Simulation summary

monoclinic HfO2 (P21/c), epitaxial constraint: polar phase (101), biaxial strain -3%, orientation chosen by lowest energy for this phase by r²SCAN+rVV10 (remark: the monoclinic phase is strongly distorted) => average dynamical charge of Hf, Born (transverse) 5.22 e, average dynamical charge of O, Born (transverse) -2.61 e
a-InGaZnO (In:Ga:Zn = 3:1:1), O atom (of a hydroxyl; neighbours Ga at 1.94 Å (which has 4 O), Zn at 2.06 Å (4 O); H at 0.972 Å; 0.97 Å from the defect) at interstitial H (charge +1; as a hydroxyl; nearest metals Ga at 2.4 Å, Zn at 2.7 Å, Zn at 2.8 Å, Zn at 2.9 Å and Ga at 3.0 Å) by r²SCAN with a full core hole (remark: such values missed their lab check; a learned potential made the glass) => O K-edge onset energy relative to that of the same atom in the defect-free cell 1.72 eV, defect-induced shift of the same atom's O K-edge absorption centroid 0.93 eV
single gas-phase pair of neutral Kr and Lu atoms, lowest-lying state found, unrestricted orbitals by scalar-relativistic r²SCAN => number of spin-up minus spin-down electrons with the atoms 2.4 Å apart 1, number of spin-up minus spin-down electrons with the atoms 2.6 Å apart 1, number of spin-up minus spin-down electrons with the atoms 2.8 Å apart 1, number of spin-up minus spin-down electrons with the atoms 3 Å apart 1, number of spin-up minus spin-down electrons with the atoms 3.25 Å apart 1, number of spin-up minus spin-down electrons with the atoms 3.5 Å apart 1
gaseous OsMe, name: methylosmium by CCSD(T)//ωB97X-D3(BJ) (remark: not checked against measurements) => IE_v 7.78 eV, IP_ad 7.82 eV, VEA 1.10 eV
thermal ALD of RhSi on Si-terminated MnP-type RhSi(011) (axes b < a < c) from Rh(acac)(CO)2, then Si2H6, doses: 10 Pa for 2 s then 100 Pa for 10 s, with 5 s purges, acac: acetylacetonate by a mean-field microkinetic model on RPBE//rev-vdW-DF2 (worse than guessing on published processes) (remark: this model missed its lab check; growth from the precursor alone may be false; the precursor already loosens a ligand as it lands; the model has no sink for the precursor's carbon, so any that stays limits growth; no growth of RhSi, with solid SiO2 favoured; that may be false, as this functional puts deposition too far uphill) => net Rh GPC at 200 °C 0.00 atoms/nm², net Si GPC at 200 °C 0.00 atoms/nm²
thermal ALD of PtSi on Si-terminated PtSi(011) (axes b < a < c) from Pt(CH3)2(cod), then Si2Cl6, then H2, doses: 10 Pa for 2 s then 100 Pa for 10 s then 100 Pa for 10 s, with 5 s purges, cod: 1,5-cyclooctadiene by a mean-field microkinetic model on r²SCAN+rVV10//rev-vdW-DF2 (worse than guessing on published processes) (remark: this model missed its lab check; growth from the precursor alone may be false; the model has no sink for the precursor's carbon, so any that stays limits growth; some by-products' volatility is assumed; no growth of PtSi, with solid C favoured; that may be false, as this functional puts deposition too far uphill; not yet steady) => net Pt GPC at 200 °C 0.0087 atoms/nm², net Si GPC at 200 °C 0.00 atoms/nm²
PdBi2O4 (I4cm, No. 108), r2SCAN lattice parameters and atomic positions by r²SCAN with spin–orbit coupling + Boltzmann transport with a constant mean free path (remark: not checked against measurements; it has a gap, or nearly one, in some functional, so may be no metal) => orbital magnetoresistance with the field perpendicular to the current (three-axis average, field × mean free path = 100 T nm) 1.1 %, orbital magnetoresistance with the field perpendicular to the current (three-axis average, field × mean free path = 1000 T nm) 50 %, ordinary (orbital) longitudinal magnetoresistance averaged over three axes at a field–mean-free-path product of 100 T nm 0.32 %, ordinary (orbital) longitudinal magnetoresistance averaged over three axes at a field–mean-free-path product of 1000 T nm 5.0 %
one cesium atom on an unsupported, defect-free monolayer of 1H-MoTe2 by r²SCAN+rVV10 (remark: not checked against measurements) => permeation barrier across the sheet, referenced to the landing site 7.36 eV, trans-sheet penetration energy barrier measured from the deepest adsorption or binding site 7.40 eV
As-doped 2H-WSe2 (P63/mmc) with 1.56% of Se sites substituted (5.0×10²⁰ cm⁻³), ordered uncharged dopants in a bulk layered crystal, r2SCAN+rVV10-optimized lattice of the undoped material, spin-orbit effects ignored by r²SCAN on r²SCAN+rVV10 geometries (remark: not checked against measurements) => calculated bandgap of the undoped material 1.136 eV
zinc-blende GeSi (F-43m), interstitial B, ordered model, charge +1, no free-carrier scattering, 1e20 defects/cm³ by r²SCAN + T-matrix and Boltzmann transport (remark: this method missed its lab check on dopants that give free carriers; the real, disordered material conducts heat much less well) => lattice thermal conductivity at 300 K with a boundary scattering length of 20 nm 7.85 W/mK, lattice thermal conductivity at 300 K with a boundary scattering length of 100 nm 17.1 W/mK, lattice thermal conductivity at 300 K with a boundary scattering length of 1000 nm 39.8 W/mK
the gas-phase silylation RhCl(PF3)2 + Si2H6 → Rh(SiH3)(PF3)2 + SiH3Cl by PBE0-D3(BJ)//ωB97X-D3(BJ) (remark: not checked against measurements; a far lower saddle may exist) => 298 K enthalpy of the transition structure for elementary step 1 of 2 on the singlet PES relative to infinitely separated reactants -93.4 kJ/mol
GaN (gallium(III) nitride), V_Ga, charge -1, spin 1, about Cs symmetry, nucleus: Ga with 4 N at 1.92 to 1.95 Å, 1.93 Å from the atom with the most spin, mean of 2 alike by DD-PBE0 on HSE06 geometries => Voronoi atomic spin population ρ -0.002 electrons
a-InGaZnO (In:Ga:Zn = 2:1:2), Zn atom (bonded to 4 O; 3.02 Å from the defect) at an O vacancy holding two H (charge 0; as two H on metals; the missing O was bonded to 2 In and 2 Zn; nearest metals In at 2.2 Å, In at 2.2 Å, Zn at 2.6 Å, Zn at 3.1 Å and In at 3.7 Å) by r2SCAN meta-GGA (remark: not checked against measurements; a learned potential made the glass; with the core hole its sign may differ) => initial-state Zn 1s core-level binding energy shift relative to the Zn average in the defect-free film -0.23 eV, ΔE_B(Zn 1s, initial state) with respect to the same site in the defect-free cell 0.23 eV
α-Al2O3 (R-3c), Si on Al's site, charge -1, C3 symmetry by PBEsol at r²SCAN's lattice => ⟨d(Si–O)⟩ over 3 O neighbors of the defect Si 1.733 Å
Ir (iridium) (Fm-3m, No. 225), freestanding (111) thin film (t = 2.22 nm), at 300 K, for charge transport in the [10-1] direction in a slab of 10 atomic planes by r2SCAN meta-GGA (remark: not checked against measurements) => G_ball/W 51.9 G₀/nm, ballistic conductance per unit cross-sectional area 1.81 ×10¹⁵ S/m², ballistic conductance per unit area normalised by its bulk value 0.901, CRTA conductivity divided by the bulk value at identical τ 0.736
the aqueous cleavage of the Si-O bond of Si(OH)3-OH by H3PO4, 3 further explicit waters, etchant at 1 mol/L, associative path by LC-ωPBE-D3(BJ)/SMD//B3LYP-D4 (remark: this method missed its lab check; the change with temperature is unreliable) => log10 of the pseudo-first-order Eyring rate constant per bond in s⁻¹ at 80 °C and 1 mol/L etchant 2.3, log10 of the pseudo-first-order Eyring rate constant per bond in s⁻¹ at 160 °C and 1 mol/L etchant 2.2